Simulation summary

At the r²SCAN level, an isolated [10-10] wire in vacuum, 1.03 nm in diameter, of Pt₂Al₃ (space group P-3m1) (38 atoms per unit cell, composition Al₂₂Pt₁₆) shows a mean change in bond length after relaxation, relative to the as-cut structure of -1.2 % and a greatest width of the nanowire between atomic centres of 9.6 Å.
According to r²SCAN, O_i defect in amorphous In-Ga-Zn oxide, cation ratio In:Ga:Zn = 1:1:2 (where the defect of charge 0 is a peroxide species, each O coordinated to Ga and Zn, the first at 1.93 and 2.04 Å, the second at 1.89 and 1.97 Å, respectively) (remark: a learned potential made the glass; not checked against measurements, and a related check on crystals missed; one site in one model; includes a lasting rearrangement of the glass) has a transition level ε(0/2-) measured from the VBM of 0.16 eV.
According to r2SCAN+rVV10, the reaction As-Se + HCl → As-Cl + H-Se of one molecule with one As-Se bond in amorphous As2Se3 (at one 2.43 Å bond picked for a low transition state and for a low product, with the attacked As bonded to 3 Se, and the leaving Se to 2 As at an angle of 88° to the bond) (remark: barely checked against measurements; a learned potential made the glass; probably about 0.2 eV too low, to judge by coupled cluster on molecules; the highest of 2 saddles; a higher saddle may lie on the way) has an energy of the transition state with respect to the separated reactants (free molecule and glass) of 0.44 eV and a barrier height from the molecule's lowest-energy configuration adjacent to the bond of 0.50 eV.
According to r2SCAN+rVV10, a 5-atom Re cluster on the bare MgO(100) surface (prior to any reaction with the substrate) (remark: this method missed its lab check; the flat form isn't level) has a heaped or upright minus flat-lying energy difference of -1.23 eV.
At the r²SCAN level, one extra Sr atom in porous carbon-doped silicon oxide (SiCOH) with two methyl groups for each three Si (charge +2 e, most stable site in each amorphous cell, cell-averaged) (remark: the glass is a bond-switching model) shows a Bader charge of Sr of 1.70 e and a net spin moment of 0.0 μB.
According to HSE06 on r2SCAN geometries, an O atom (bonded to 2 Ga and 1 Zn; 2.69 Å from the defect) at an O vacancy holding one H (charge +1; as H on metal; the missing O was bonded to 3 Ga; nearest metals Ga at 1.9 Å, Ga at 2.4 Å, Ga at 2.8 Å, Zn at 2.9 Å and Zn at 3.4 Å) in amorphous Ga-Zn oxide (Ga:Zn = 1:1) (remark: such values missed their lab check; a learned potential made the glass) has a C_Q (e²qQ/h) of ¹⁷O of 6.70 MHz.
At the r2SCAN on HSE06 geometries level, Ag on Ga's site in β-Ga2O3 (space group C2/m) (charge -1, spin 1/2, on the Ga site with 6 O at a mean 2.00 Å, about C1 symmetry, nucleus: O with 2 Ga at 1.80 Å and 1 Ag at 2.08 Å, 2.08 Å from the atom with the most spin) shows a ¹⁷O CQ of 7.02 MHz and an integrated spin magnetization in the atom's Voronoi volume of 0.102 electrons.
According to r2SCAN + T-matrix and Boltzmann transport, the point defect Au_{In} in InAs (indium(III) arsenide) (neutral charge state, spin magnetic moment 2 μB) (remark: this method missed its lab check; leaves out scattering by the defect's spin or reorientation; the host's gap nearly or wholly closes in this functional; sensitive to a small gap between the defect's levels) has a lattice thermal conductivity at 300 K for a defect concentration of 1 × 10¹⁷ cm⁻³ of 24.0 W/m-K, a 300 K lattice thermal conductivity at a defect density of 1E18 cm-3 of 22.6 W/m-K, a lattice heat conductivity for 1 × 10¹⁹ defects per cubic centimeter at 300 K of 17.1 W/m-K, a phonon thermal conductivity at 300 K and a defect density of 1 × 10²⁰ cm⁻³ of 9.13 W/m-K and a kL (300 K, defect conc. 1e21 cm⁻³) of 3.61 W/m-K.